First-principles data

HSE06 predicts that tetragonal CuAlSi2P4 [I-4] has a theoretical Eg of 1.66 eV.